First-principles data

| Formula | Space group | Theory | Remark | Magnetic moment [μB per atom] |
|---|---|---|---|---|
| BeTe | Pm-3n | DFT (r2SCAN) | - | 0.00 |
| Pd2AgGa | Cmcm | DFT (r2SCAN) | - | 0.00 |
| MnMgLiH6 | #119 | DFT (r2SCAN) | - | 0.00 |
| ThC6 | #166 | DFT (r2SCAN) | - | 0.00 |
| Li2B2O3F2 | #150 | rev-vdW-DF2 | - | 0.00 |
| marcasite iron ditelluride | #58 | DFT (r2SCAN) | - | 0.00 |
| ErSCl | #59 | DFT-PBE | 4f moments left out | 0.00 |
| Pt2La2GeSi5 | #99 | DFT-PBEsol | - | 0.00 |
| Cr4Fe9Mg3O24 | #1 | DFT (r2SCAN) | - | 0.00 |
| Eu2P2O7 | #12 | r2SCAN+rVV10 | - | 1.27 |
| Rb2OSeCl4 | #63 | r2SCAN+rVV10 | - | 0.00 |
| KBrO3 | R3m | DFT (r2SCAN) | - | 0.00 |